Calculated properties

reduced-density amorphous InGaZnO4 (ρ = 5.24 g cm⁻³), O atom (bonded to 1 In and 2 Ga; 3.73 Å from the defect) at an O vacancy holding two H (charge +2; as one H on metal and a hydroxyl; the missing O was bonded to 2 Ga and 2 Zn; nearest metals Ga at 1.8 Å, Ga at 1.9 Å, Zn at 2.6 Å, Zn at 3.4 Å and Zn at 3.6 Å); LAK on r2SCAN geometries (remark: such values missed their lab check; a learned potential made the glass; includes a lasting rearrangement of the glass); ¹⁷O quadrupolar coupling constant C_Q: 4.88 MHz